Computed values

formula; symmetry; theory; remark; ΔEf [eV per atom]
Sr2CaPbTe4; P2/m, No. 10; LDA; doubtful: it includes the strain energy of another functional's geometry; -1.4
GaNbF6; Fm-3m, No. 225; GGA-PBEsol; -; -2.8